Simulation summary

| Formula | Space group | Case | Theory | Remark | Result |
|---|---|---|---|---|---|
| amorphous 3:1:2 indium-gallium-zinc oxide | - | In atom (bonded to 6 O; 2.89 Å from the defect) at interstitial H (charge -1; as a hydroxyl; nearest metals Zn at 2.5 Å, Ga at 2.9 Å, In at 2.9 Å, Ga at 2.9 Å and In at 3.0 Å) | HSE06 on r2SCAN geometries | such values missed their lab check, which had only other elements; a learned potential made the glass; it may ionize in a larger cell; metals trap two of the electrons, and in HSE06 such forms are almost never as stable as charge +1 | ¹¹⁵In NMR quadrupolar coupling parameter C_Q -121 MHz |
| polar orthorhombic Hf0.5Zr0.5O2 (space group 29) with cation-site Al at 6.25% and compensating O vacancies on 1.56% of the O sublattice | - | (111) epitaxial film, 0% biaxial strain, alloy modeled by one Hf15Zr15Al2O63 SQS | DFT-PBEsol | not checked against measurements | average low-frequency dielectric constant at constant strain 26.8; static dielectric constant normal to the film at fixed strain 28.3; mean high-frequency relative permittivity 5.21; static dielectric tensor component ε11 at fixed strain, with 1 along the long axis a 21.6; ε22(0), electronic plus ionic, at fixed strain 27.1; clamped static relative permittivity along the polar axis c 31.5 |
| Br-covered Cu(110) at a coverage of 11.2 Br atoms/nm², starting from the clean surface | - | in-plane supercell area: 0.72 nm2 | r2SCAN+rVV10 | a rebuilt layer, which a real surface needn't reach | mean Bader charge on the unmodified surface, lifted Cu bonded to 4 added Br 0.00 e; mean Bader charge after the modification, lifted surface Cu bonded to 4 Br of the added atoms 0.62 e |
| H-covered 4H-SiC(11-20) | - | reaction H* + H* → H2(g) (recombinative desorption) at two bonded surface atoms (Si-H and C-H), 1.07 nm² cell | ωB97M-V//r2SCAN+rVV10 | not checked against measurements | energy of reaction to the separated products 3.17 eV; surface reaction energy excluding product desorption 3.05 eV; desorption energy of the gaseous product 0.12 eV |
| reaction Al(CH3)2(Cp)* → Al(CH3)(Cp)* + CH3* on Al/Sc-terminated Al3Sc(111) | - | - | r2SCAN+rVV10//rev-vdW-DF2 | the same calculation in rev-vdW-DF2 missed its lab check | activation energy (Ea) relative to the adsorbed reactant state 0.43 eV; transition-state energy relative to the gas-phase reactant -0.99 eV |
| dissociative ionization of gas-phase MoFCl5 by electron impact to give MoCl5⁺ + F + 2e⁻ | - | - | PBE0-D3(BJ)//ωB97X-D3(BJ) | not checked against measurements | 0 K thermochemical threshold energy 11.88 eV |
| Ta in place of Hf paired with N in place of O at the 180° domain wall on (010) in polar orthorhombic (Pca21) HfO2 | - | tetragonal mode unflipped at the wall, zero polar-layer shift, total defect charge 0, sites (0, 0, 0) and (0.25, -0.25, 0.25) of the nonpolar prototype cell, 3-fold O site, areal pair density 1/(53 Å²) | r2SCAN+rVV10 | - | minimum bond length at Ta in the minimum-energy configuration at the domain wall 1.93 Å; net atomic charge of Ta from Bader analysis, most stable site at the DW 2.94 e; minimum bond length at N in the minimum-energy configuration at the domain wall 1.95 Å; net atomic charge of N from Bader analysis, most stable site at the DW -1.66 e; shortest bond length of Ta in the energetically favoured domain 1.91 Å; AIM charge of Ta (Bader partitioning) in the domain of lowest energy 2.92 e |
| amorphous In-Ga-Zn oxide (In:Ga:Zn = 2:1:1) | - | In atom (bonded to 6 O at 2.13 to 2.33 Å), defect-free, quenched sample 5 | DFT-r2SCAN | such values missed their lab check, which had only other elements; a learned potential made the glass | ¹¹⁵In NMR quadrupolar coupling parameter C_Q -135 MHz; EFG tensor asymmetry 0.65 |
| amorphous 2:1:3 indium-gallium-zinc oxide | - | O atom (bonded to 1 In and 3 Zn; 3.43 Å from the defect) at interstitial H (charge -1; as H on metal; nearest metals In at 1.7 Å, Ga at 2.6 Å, Zn at 2.7 Å, Ga at 2.8 Å and Zn at 3.1 Å) | DFT-r2SCAN | such values missed their lab check; a learned potential made the glass; usually not the lowest form at this charge; includes a lasting rearrangement of the glass; the sign means little, as η is near 1 | ¹⁷O quadrupolar coupling constant C_Q -1.57 MHz; EFG tensor asymmetry 0.96 |
| rhombohedral yttrium oxyfluoride | R-3m | S substituting for O, using elemental reference phases for the atomic chemical potentials | r2SCAN with HSE06 band edges | not checked against measurements | defect formation energy E^f for a mid-gap Fermi level 4.71 eV; most stable charge state with the Fermi level at midgap 0.00 e |
| antimonselite (antimony selenide) | - | Ga substituting for Sb, 4c site, 5-fold coordinated by selenium, average site–Se distance 2.84 Å | r2SCAN+rVV10 | - | distance between Ga and its nearest neighbor Se in the 0 charge state 2.38 Å; Δr(Ga) from the lattice site, q = 0 0.78 Å |
| amorphous 5:1:3 indium-gallium-zinc oxide | - | Zn atom (bonded to 5 O; 2.30 Å from the defect) at interstitial H (charge +1; as a hydroxyl; nearest metals Zn at 2.3 Å, In at 2.6 Å, In at 2.7 Å, In at 2.8 Å and In at 2.9 Å) | LAK on r2SCAN geometries | such values missed their lab check; a learned potential made the glass | ⁶⁷Zn quadrupole coupling C_Q (eQV_zz/h) 18.0 MHz |
| H-passivated Si(001)-2×1, except at the reaction site, with a single subsurface Ge atom just below that site | - | reaction Cl* + H* → HCl(g) (recombinative desorption) at the two atoms of one dimer (Si-Cl and Si-H), 2.36 nm² simulation cell | r2SCAN+rVV10 | - | ΔZPE of reaction (to separated products) -0.08 eV |
| InAs (space group F-43m) doped with 5.6×10²⁰ cm⁻³ S occupying 3.12% of the As sublattice | - | periodically repeated neutral impurity, at the pure host's r2SCAN+rVV10 lattice constants, SOC not included | DFT-r2SCAN | the same calculation in HSE06 missed its lab check; the sampled k-points may miss some valleys | optical band gap widening (undoped host, same electron concentration, jellium background) 1.417 eV; optical effective mass of the undoped host with the same number of electrons added in a jellium background 0.237 mₑ; unscreened free-carrier plasma energy of the undoped crystal with as many electrons and a uniform neutralising background 1.80 eV |
| gaseous GaMe2(NEtMe) | - | name: (ethylmethylamido)dimethylgallium | PBE0-D3(BJ)//ωB97X-D3(BJ) | not checked against measurements | adiabatic ionization energy (AIE) 7.17 eV |
| amorphous InGaZnO4 quenched at 270 K/ps | - | Zn atom (bonded to 4 O at 1.93 to 2.04 Å), defect-free, melt-quenched sample 1 | HSE06 on r2SCAN geometries | such values missed their lab check; a learned potential made the glass | ⁶⁷Zn quadrupole coupling C_Q (eQV_zz/h) -24.3 MHz |